DFT results

crystal; symmetry; system; measured; method; remark; result
LuScTa2O8; P2; -1% uniaxial strain along [001]; -; DFT (PBEsol); -; computed smallest direct gap 4.180 eV
CoFe; Cmmm; P = 6 GPa; Fe0.5Co0.5 (B2, Pm-3m) at ambient pressure: ordered moment = 3 μB (for Fe, ordered alloy, approximate value, polarised neutron diffraction); vdW-DF-cx; -; "N(E) within ~0.2 eV of E_F 0.944 states/eV per atom; mean Fermi velocity ⟨v_F⟩ 3.491 10⁵ m/s; spin polarization near E_F -59.38 %; maximum atom-resolved spin moment 2.500 μ_B"
Ba2PbSnO6; P4/mmm; -; -; DFT (PBE); -; formation energy per atom -1.91 eV atom⁻¹
CdGa2SnO6; P-3m1; -; -; vdW-DF2; -; computed electronic band gap 0.00 eV
rocksalt MgS; -; -; -; DFT (PBE); -; computed electronic band gap 2.64 eV
HfZrS4; P-3m1; under biaxial strain of +4.5% in the (0001) plane; -; SevenNet-l3i5+D3(BJ) (machine-learned potential); -; volume per atom 23.2 A^3/atom
Ga2PAs; R3m; R3m ordering, 25% unlike pairs; -; GFN1-xTB (tight binding); -; volume per atom 23.3 A^3/atom
3C-SiC; F-43m; -; formation enthalpy = -65.3 kJ/mol (cubic, beta, 298.15 K); DFT-LDA; doubtful: it includes the strain energy of another functional's geometry; formation energy per atom -0.25 eV atom⁻¹
S; P3_121; -; S (amorphous, glassy): Poisson's ratio = 0.379 (273 K); DFT (PBE); doubtful: it relaxed to a cell whose proportions differ from the given one's by over 8%; "c33 93.57 GPa; c44 0.99 GPa; Poisson's ratio (Hill) 0.255"
Cs2SnI6; Fm-3m; [111] axis strained by -2.25%, remaining dimensions unchanged; -; HSE06@PBE; -; computed smallest direct gap 0.883 eV
Ge; Ia-3; -; -; MACE-MPA-0 (machine-learned potential); -; structural energy difference relative to the P63/mmc form 120.1 meV per atom
GaAlN2; P3m1; under biaxial strain of -1% in the (0001) plane; -; r2SCAN meta-GGA; -; hole eff. mass (directional harmonic avg.) 0.624 m_0
Ge3SiO8; P2/m; -; -; DFT-LDA; -; volume per atom 8.7 A^3/atom
LiFePO4; Fdd2; ferromagnetically ordered; -; HSEsol; -; computed electronic band gap 3.63 eV
Si2CGe; P3m1; P = 8 GPa; -; WC; -; N(E) within ~0.2 eV of E_F 0.264 states/eV per atom
TaTi3Si4; Pmmm; -; -; r2SCAN meta-GGA; -; distance from titanium to the furthest atom in its first coordination sphere 2.915 Å